Task: estimate the DFT-HSE06 result for the BaScAuTe3 (001) surface (space group P2_1/m) (9.6 Å film).
Answer: electron affinity 3.7 eV

Task: estimate the DFT-HSE06 result for the Ni2PtF8 (001) surface (space group C2/m) (8.3 Å film) (remark: not the ground state).
Answer: electron affinity 4.8 eV

Task: estimate the DFT-PBEsol result for the (110) surface of Li2O (space group Fm-3m) (14.6 Å film).
Answer: electron affinity 1.4 eV

Task: estimate the mBEEF result for the Cd2HgSe2Te (010) surface (space group Imm2) (11.1 Å film).
Answer: electron affinity 4.6 eV

Q: What does DFT-HSE06 give for the BaCaCdPAs (100) surface (space group Cmc2_1) (4.4 Å film)?
A: The electron affinity is 1.6 eV.

Q: What does DFT-PBEsol give for the (010) surface of La2Se3 (space group P21/m) (10.6 Å film)?
A: The electron affinity is 4.3 eV.

Q: What does DFT-HSE06 give for the ScBi3Se6 (010) surface (space group P2_1/m) (8.0 Å film)?
A: The electron affinity is 4.2 eV.

Task: estimate the vdW-DF-cx result for a sheet of InGa2Te3 (space group C2/m) (1 layer).
Answer: electron affinity 3.5 eV

Q: What does r2SCAN+rVV10 give for the (110) surface of Co2P2O7 (space group C2/m) (15.0 Å film)?
A: The electron affinity is 4.8 eV.

Task: estimate the HSEsol result for the LaCrS3 (010) surface (space group Pnma) (3.8 Å film).
Answer: electron affinity 4.8 eV

Q: What does vdW-DF3-opt2 give for the (010) surface of ZnSiO3 (space group Pnc2) (14.4 Å film)?
A: The electron affinity is 4.2 eV.

Task: estimate the DFT-r2SCAN result for a neutral Se-on-Sn antisite (SeSn) (next to 5 S and 1 Se) in a sheet of Sn3S4Se2 (27-atom cell).
Answer: electron affinity 5.1 eV